Calculated properties

the elementary step Mo(CO)2* + * → Mo(CO)* + CO* on Mo(111) was studied in rev-vdW-DF2 (remark: the saddle has no imaginary mode on a rigid slab), where its length of the breaking Mo-C bond in the transition state equals 3.41 angstrom, its net charge on the adsorbate at the saddle point (Bader partitioning) equals -1.61 e and its ZPE correction to Ea,fwd equals -0.02 eV.